Cu3TaTeSe2S (Cm) was studied in a fit to the RPA's screening (on r2SCAN's bands), where its screening parameter μ equals 1.27 Å⁻¹.